DFT results

Task: estimate the HSE06 on r2SCAN geometries result for a Ga atom (with a share of the trapped electrons; neighbours O at 1.85, 1.88 and 1.93 Å; nearest metal Ga at 2.64 Å; 1.61 Å from the defect) at an O vacancy (charge 0; the missing O was bonded to 3 Ga; nearest metals Ga at 1.4 Å, Ga at 1.6 Å, Ga at 2.3 Å, Zn at 3.2 Å and Ga at 3.3 Å) in Ga-Zn-O in the amorphous phase (Ga:Zn at. ratio 2:1) (remark: such values missed their lab check; a learned potential made the glass).
Answer: quadrupole interaction constant C_Q of the ⁷¹Ga nucleus -19.7 MHz and asymmetry parameter of the nuclear quadrupole interaction 0.41